* Ru(CH₂CHCHCH) adsorbed on the Ru (101̄1) facet: rev-vdW-DF2 net charge of the adsorbed species by Bader analysis -0.39 e, adsorption-induced work function change at a coverage of one adsorbate per 0.93 nm² -0.74 eV, maximum harmonic vibrational wavenumber of the adsorbate 3090 cm^-1
* SiH2N(CH3)2 adsorbed on Mo(110): rev-vdW-DF2 net charge of the adsorbed species by Bader analysis -0.43 e, adsorption-induced work function change at a coverage of one adsorbate per 1.12 nm² -0.65 eV, maximum harmonic vibrational wavenumber of the adsorbate 2995 cm^-1